Neutral lanthanum on the copper site in Cu$_2$Ga$_2$LaMg in C2/m (24-atom supercell) was studied in optPBE-vdW, where its average DOS within approximately ±0.4 eV of the Fermi level equals 0.503 states/eV per atom. Within HSE, La substituting for Ca in BaCaMg in C2/m (1 in 12) is found to have an average DOS within approximately ±0.4 eV of the Fermi level of 1.026 states/eV per atom. Mo substituting for Ta (15-fold site) in Ta3GaC in Cmcm (1 in 18) was studied in GAM, where its average DOS within approximately ±0.4 eV of the Fermi level equals 0.386 states/eV per atom. Within GGA-PBEsol, neutral vanadium on the titanium site in Pd$_9$Ti$_2$V in P4/mmm (48-atom supercell) is found to have an average DOS within approximately ±0.4 eV of the Fermi level of 0.676 states/eV per atom, a spin polarisation of the electronic states near the Fermi level of 60.26 %, a net μ$_{spin}$ per cell of 6.652 Bohr magnetons and a maximum local spin moment of 1.506 Bohr magnetons. Within SOGGA11, a neutral germanium vacancy defect (site 2 of 5) in CGe$_5$Si$_2$ in Cm (32-atom supercell) is found to have an average DOS within approximately ±0.4 eV of the Fermi level of 0.191 states/eV per atom. Within HSE, AgSbSe$_3$ in C2/m is found to have an average DOS within approximately ±0.4 eV of the Fermi level of 0.369 states/eV per atom. AlCo$_2$MnSc$_2$ in C2/m was studied in r²SCAN, where its average DOS within approximately ±0.4 eV of the Fermi level equals 0.766 states/eV per atom, its spin polarisation of the electronic states near the Fermi level equals -24.27 % and its maximum local spin moment equals 2.747 Bohr magnetons. Germanium replacing lead (14-fold site) in Li$_8$Pb$_3$ in C2/m (sublattice concentration 1/9) was studied in GGA-PBEsol, where its average DOS within approximately ±0.4 eV of the Fermi level equals 0.231 states/eV per atom. Within LDA, B$_2$V$_3$ in P4/mbm is found to have an average DOS within approximately ±0.4 eV of the Fermi level of 0.412 states/eV per atom. HfMoSi$_4$Ti$_4$ in P4/m was studied in SCAN, where its average DOS within approximately ±0.4 eV of the Fermi level equals 0.487 states/eV per atom. Within HLE17, PdPt3Se8 in R-3 is found to have an average DOS within approximately ±0.4 eV of the Fermi level of 0.660 states/eV per atom. Within v2-sregTM, Co substituting for Ni (next to 4 Fe, 4 Ni and 4 Pt) in Fe3Pt2Pd2Ni3 in P4mm (16.7% Co) is found to have an average DOS within approximately ±0.4 eV of the Fermi level of 0.884 states/eV per atom, a spin polarisation of the electronic states near the Fermi level of -53.56 %, a net μ$_{spin}$ per cell of 25.64 Bohr magnetons and a maximum local spin moment of 3.012 Bohr magnetons.